DFT results

## AlGaB4N6 [Cm, monoclinic], Vac_N (q = 0) (site 4 of 6), supercell size: 36 atoms
DFT-LDA results
remark: doubtful
net spin moment of the cell: 0.480 μB
largest spin moment on one atom: 0.083 μB

## NiAs-type PtBi [P63/mmc]
r²SCAN results
mean Fermi velocity: 9.287 10⁵ m/s

## ordered Sn0.1875Si0.1875Ge0.625 [Imm2, orthorhombic], Si_Sn (q = 0) (next to 2 Ge and 2 Si), 32-site supercell, all Δμ = 0 relative to the elemental phases
optB88-vdW results
remark: doubtful: it includes the strain energy of another functional's geometry
formation energy: 0.04 eV

## (11-20)-oriented MoHfN2 surface [P-6m2, hexagonal], thickness t = 7.2 Å
AM05 results
work function: 2.94 eV